Simulation summary

At the LAK on r2SCAN geometries level, a Ga atom (bonded to 4 O; 3.09 Å from the defect) at an O vacancy (charge +2; the missing O was bonded to 3 In and 1 Zn; nearest metals Zn at 2.1 Å, In at 2.2 Å, In at 2.8 Å, In at 2.9 Å and Ga at 3.1 Å) in amorphous InGaZnO_x (In/Ga/Zn molar ratio 2/1/1) (remark: such values missed their lab check; a learned potential made the glass; includes a lasting rearrangement of the glass) shows a ⁷¹Ga C_Q of 14.1 MHz.

At the LAK on r2SCAN geometries level, a Ga atom (neighbours O at 1.82, 1.83, 1.87 and 1.88 Å; nearest metal Ga at 2.99 Å; 4.13 Å from the defect) at an O vacancy holding one H (charge 0; as H on metal; the missing O was bonded to 3 Ga; nearest metals Ga at 1.2 Å, Ga at 1.8 Å, Ga at 2.5 Å, Ga at 3.1 Å and Ga at 3.2 Å) in amorphous Ga2O3 (remark: not checked against measurements; a learned potential made the glass; the isotropic part lacks core polarization; this form is never the stable one in HSE06) shows an A_iso(⁶⁹Ga) of 36.2 MHz, a gallium-69 principal hyperfine value of least magnitude of 34.2 MHz, a ⁶⁹Ga hyperfine tensor eigenvalue of second-largest magnitude of 35.0 MHz and a ⁶⁹Ga HFC tensor principal value of greatest magnitude of 39.5 MHz.

At the ωB97M(2)//PBE0-D3(BJ) level, the gas-phase reaction Al(SH)3 → Al(SH)2 + SH (remark: not checked against measurements) shows an enthalpy of bond dissociation at 298 K of 388.9 kJ mol⁻¹.

According to HSE06 on r2SCAN geometries, a Ga atom (bonded to 4 O; 3.49 Å from the defect) at an O vacancy holding one H (charge +1; as H on metal; the missing O was bonded to 2 In, 1 Ga and 1 Zn; nearest metals Ga at 2.0 Å, In at 2.0 Å, In at 2.5 Å, Zn at 2.8 Å and Zn at 3.5 Å) in low-density a-InGaZnO4 model with ρ = 4.75 g·cm⁻³ (remark: such values missed their lab check; a learned potential made the glass) has a ⁷¹Ga C_Q of -19.6 MHz.

According to r2SCAN+rVV10, a shorted capacitor of polar (Pca21) Hf0.5Zr0.5O2 (001) between Mo(110) electrodes (8 cation planes thick, ordered alloy, bcc Mo strained to fit the film, abrupt single-domain model, polarization counted from cubic fluorite, with 1/2 O removed and 1/2 N added for each outermost cation at its top interface, polarized away from the top interface, planes counted from the interface that the polarization points away from) (remark: not checked against measurements) has an out-of-plane polar cation–anion displacement δ_z in cation plane 2 of 0.28 Å, an out-of-plane polar cation–anion displacement δ_z in cation plane 3 of 0.29 Å, an out-of-plane polar cation–anion displacement δ_z in cation plane 4 of 0.29 Å, an out-of-plane polar cation–anion displacement δ_z in cation plane 5 of 0.29 Å, an out-of-plane polar cation–anion displacement δ_z in cation plane 6 of 0.30 Å and an out-of-plane polar cation–anion displacement δ_z in cation plane 7 of 0.29 Å.

At the PBE0-D3(BJ) level, the gas-phase reaction MoF5(NiPr2) → MoF5 + NiPr2 shows an interatomic distance from molybdenum to the nitrogen atom of the leaving ligand in the reactant of 1.909 Å, a sum of Wiberg-Mayer bond orders to the leaving ligand of 1.17, a reciprocal of the compliance constant of the bond that breaks of 353 N/m, a q_Bader(LG), reactant (LG = leaving group) of -0.05 e and an unrelaxed electronic dissociation energy of 328 kJ mol⁻¹.

At the r2SCAN-D4//ωB97X-D3(BJ) level, the bimolecular gas-phase addition step SiH4 + WO2Cl2 → WH(O)(SiH3O)Cl2 (remark: not checked against measurements) shows an enthalpy of the singlet transition state relative to the separated reactants at 298 K of 58.3 kJ mol⁻¹.

At the r2SCAN+rVV10 level, a 2-atom Ru cluster on Ag(111) (lowest flat-lying form) shows a shortest Ru-Ru bond length in the cluster of 2.29 Å, a d_min(Ag_surf) of 2.67 Å, a net atomic charge summed over the cluster, Bader method of 0.11 e, a Hirshfeld-partitioned net spin moment on the supported cluster of 4.8 μ_B and an adhesion energy from a single-point free-cluster reference at the supported geometry (positive if bound) of 4.29 eV.

According to r2SCAN on r2SCAN+rVV10 geometries, one HCl molecule in hydrogenated amorphous SiCN with 39 atomic percent hydrogen (simulated as Si36N22C28H54) (bottleneck of one cell, d(center–nearest atom) = 1.8 Å in the unperturbed host, guest–host d_min = 1.83 Å for H···H) (remark: not checked against measurements; the glass is a bond-switching model; for the intact gas, which may also react with the glass; what the saddle joins is unconfirmed; the top is approximate, as no saddle converged) has an overall permeation barrier along the optimal minimum-energy path (MEP) through the glass, referenced to the isolated gas species of 0.31 eV and a diffusion energy barrier ΔE_diff (top of the easiest pathway through the glass, with the lowest-energy site as zero) of 0.55 eV.

At the hybrid DFT (HSE06) level, the C_Al defect in α-aluminium oxide (charge +3, spin 1, about C1 symmetry, nucleus: Al with 6 O at 1.83 to 1.99 Å, 1.88 Å from the atom with the most spin) (remark: the isotropic part lacks core polarization) shows a principal ²⁷Al hyperfine coupling of smallest magnitude of -11.5 MHz, an aluminum-27 A-tensor principal value ranked second by magnitude of -13.2 MHz and an aluminum-27 A-tensor principal value with the largest magnitude of -13.5 MHz.

At the optB88-vdW//rev-vdW-DF2 level, the reaction Al(CH3CH(CH2)CH3)3F* → Al(CH3CH(CH2)CH3)3* + F* on Al-terminated Al3Ta(110) (remark: this method puts whole depositions too far uphill) shows a ΔE_rxn (species adsorbed separately) of 0.74 eV.

At the DFT (r2SCAN) level, interstitial nitrogen atom at a 30° Shockley partial dislocation in germanium (Ge) (space group Fd-3m) (Burgers vector 1/6⟨112⟩, line along ⟨110⟩, glide plane (111), core structure: glide set, with its core atoms paired along the line, one defect per 16.1 Å of line) (remark: this method missed its lab check in Si) shows an E_b to the dislocation (q = -1, E_b > 0 attractive) of 1.59 eV.

According to ωB97M-V//PBE0-D3(BJ), the gas-phase reaction MgCp(NEtMe) → MgCp + NEtMe (remark: not checked against measurements) has an enthalpy of bond dissociation at 298 K of 295.3 kJ mol⁻¹, a reaction Gibbs free energy at 298 K and 1 bar of 248 kJ mol⁻¹, a reaction Gibbs free energy at 500 K and 1 bar of 214 kJ mol⁻¹ and a reaction Gibbs free energy at 700 K and 1 bar of 180 kJ mol⁻¹.

According to transition-state theory on r2SCAN+rVV10, the reaction HfI4 → HfI3* + I* on amorphous Ta2O5 with 4.7 OH per nm² (1.27 nm² cell, gas at 10 Pa) (remark: this method missed its lab check on sticking probabilities; a lower path may exist; includes a surface proton's move; one patch of a glass that a learned potential made; the product can fall back, so it assumes a further step that takes 1 s; the saddle covers only part of the step; the slab has a lower form; with estimated vibrations) has a lg(r_net / s⁻¹) per site, competing pathways excluded, T = 150 °C of -6.5, a lg(r_net / s⁻¹) per site, competing pathways excluded, T = 250 °C of -5.5, a lg(r_net / s⁻¹) per site, competing pathways excluded, T = 350 °C of -4.9 and a lg(r_net / s⁻¹) per site, competing pathways excluded, T = 450 °C of -4.4.

According to ωB97M-V/SMD//B3LYP-D4 with 12 explicit outer waters, [Sb(OH)3](aq) + C2H4O2 ⇌ [Sb(C2H3O2)(OH)2(H2O)](aq) (ligand, in any protonation state: acetate) (remark: not checked against measurements, and ωB97M-V/SMD's mean absolute error on binding constants is 1.8 log units) has a log10 equilibrium constant (25 °C) of 1.2 and a standard Gibbs free energy change for the reaction at 25 °C of -6.9 kJ mol⁻¹.

According to r2SCAN-D4//ωB97X-D3(BJ), the gas-phase dissociative ionization e⁻ + ZnEt(SiMe3) → ZnEt⁺ + SiMe3 + 2 e⁻ (remark: not checked against measurements) has a reaction threshold energy from thermochemistry at 0 K of 9.73 eV.